Fe14Ca4O25 (P321), elements: metals; r²SCAN+U; energy of the cheapest swap of two unlike atoms 0.65 eV
W2Te3Se (Pm); r²SCAN+rVV10 (remark: another defect is cheaper); energy of the cheapest swap of two unlike atoms 5.16 eV
PtZrSi (Pnma); r2SCAN meta-GGA; energy of the cheapest swap of two unlike atoms 2.73 eV
Re2ZnN4 (P6_3/mmc), elements: metals; r2SCAN meta-GGA; energy of the cheapest swap of two unlike atoms 7.13 eV
Co2MgY2 (Immm); r2SCAN meta-GGA; energy of the cheapest swap of two unlike atoms 1.04 eV
Hf2N2Te (P-3m1), elements: metals; r2SCAN meta-GGA (remark: another defect is cheaper); energy of the cheapest swap of two unlike atoms 10.49 eV
Ir5FeLu2B2 (P4/mbm), elements: metals; r2SCAN meta-GGA; energy of the cheapest swap of two unlike atoms 2.06 eV
Sc2TeSe2 (Fddd), elements: metals; r²SCAN+rVV10 (remark: another defect is cheaper); energy of the cheapest swap of two unlike atoms 6.40 eV